Computed values

a-Al$_{2}$O$_{3}$ (7.2 OH/nm²), reaction Si(nPr)Cl3 → SiC3H7Cl2* + Cl* (Si(nPr)Cl3 = trichloro(propyl)silane), 1.11 nm² supercell, gas pressure 10 Pa | transition-state theory on ωB97M-V//r2SCAN+rVV10 (remark: r2SCAN+rVV10 missed its lab check on sticking probabilities; includes a surface proton's move; one patch of a glass that a learned potential made; the slab has a lower form; with estimated vibrations) | log10 of the rate constant of the reaction from the adsorbed state in s⁻¹ (250 °C): 7.0
a-TiO$_{2}$ (4.1 OH/nm²), reaction aniline → aniline* (which only swaps a proton with the surface), 1.46 nm² supercell, gas pressure 10 Pa | transition-state theory on HSE06-D3(BJ)//r2SCAN+rVV10 (remark: r2SCAN+rVV10 missed its lab check on sticking probabilities; one patch of a glass that a learned potential made; the saddle may be that of another motion; the step only swaps a proton, and leaves the molecule whole; with estimated vibrations) | log10 of the rate constant of the reaction from the adsorbed state in s⁻¹ (250 °C): 0.5
amorphous Si$_{3}$N$_{4}$ with 4.3×10¹⁴ cm⁻² NH$_{2}$ and 4.3×10¹⁴ cm⁻² NH, reaction RuO4 → RuO4* (in which the surface's Si-N bond parts) at a full inhibitor layer of acetylacetone (enol) (bound by Hacac + NH2* → C5H7O2* + NH3; 3.4 per nm²), 1.16 nm² supercell, gas pressure 10 Pa | transition-state theory on HSE06-D3(BJ)//r2SCAN+rVV10 (remark: not checked against measurements; from a constrained structure, not a true saddle; its edge-sharing tetrahedra may be unusually reactive; one patch of a glass that a learned potential made; the slab has a lower form; with estimated vibrations) | log10 of the rate constant of the reaction from the adsorbed state in s⁻¹ (250 °C): -11.0
methylated amorphous SiO$_{2}$ with 2.8 × 10¹⁴ Si-CH$_{3}$/cm² and 1.4 × 10¹⁴ OH/cm² (SiOCH model), reaction O-H* + SiH(NMe2)3 → O-Si(NMe2)3* + H2 (SiH(NMe2)3 = tris(dimethylamino)silane), 1.45 nm² supercell, gas pressure 10 Pa | transition-state theory on HSE06-D3(BJ)//r2SCAN+rVV10 (remark: r2SCAN+rVV10 missed its lab check on sticking probabilities; one patch of a glass that a learned potential made; the slab may have a lower form; with estimated vibrations) | log10 of the rate constant of the reaction from the adsorbed state in s⁻¹ (250 °C): -6.2
bare Mo(110), reaction [C4H9S]* + AlEt3 → Et* + [C4H9S]AlEt2 (AlEt3 = triethylaluminium) at a full inhibitor layer of butanethiol (bound by BuSH → C4H9S* + ½ H2; 5.9 per nm²), less one molecule per cell,, 1.54 nm² cell, gas at 10 Pa | transition-state theory on optB88-vdW//r2SCAN+rVV10 (remark: not checked against measurements; a higher saddle may lie on the way; from a constrained structure, not a true saddle; the top may be a constrained point on the way into the layer; with estimated vibrations) | log10 of the rate constant of the reaction from the adsorbed state in s⁻¹ (250 °C): -11.3
native copper oxide modeled as Cu$_{2}$O(100) with 5.6 bridging OH nm⁻², reaction [C5H7O2]* + Ru(tmm)(CO)3 → [C5H7O2]Ru(tmm)(CO)2* + CO (Ru(tmm)(CO)3 = tricarbonyl(trimethylenemethane)ruthenium) at a full inhibitor layer of acetylacetone (enol) (bound by Hacac + OH* → C5H7O2* + H2O; 2.8 per nm²), less one molecule per cell,, 1.43 nm² supercell, gas pressure 10 Pa | transition-state theory on rev-vdW-DF2//r2SCAN+rVV10 (remark: not checked against measurements; an unconfirmed saddle; with estimated vibrations) | log10 of the rate constant of the reaction from the adsorbed state in s⁻¹ (250 °C): -9.3
a-Ta$_{2}$O$_{5}$ (4.7 OH/nm²), reaction Ru(tmm)(CO)3 → Ru(tmm)(CO)2* + CO (Ru(tmm)(CO)3 = tricarbonyl(trimethylenemethane)ruthenium) at a full inhibitor layer of butanethiol (bound by BuSH + OH* → C4H9S* + H2O; 3.1 per nm²), less one molecule per cell,, 1.27 nm² supercell, gas pressure 10 Pa | transition-state theory on optB88-vdW//r2SCAN+rVV10 (remark: not checked against measurements; an unconfirmed saddle; one patch of a glass that a learned potential made; the slab has a lower form; with estimated vibrations) | log10 of the rate constant of the reaction from the adsorbed state in s⁻¹ (250 °C): -8.1
Cu (111), bare, reaction nPrCOOH → C4H7O2* + H* (by C-H scission; nPrCOOH = butanoic acid), 0.88 nm² supercell, gas pressure 10 Pa | transition-state theory on optB88-vdW//r2SCAN+rVV10 (remark: r2SCAN+rVV10 missed its lab check on sticking probabilities; with estimated vibrations) | log10 of the rate constant of the reaction from the adsorbed state in s⁻¹ (250 °C): 0.3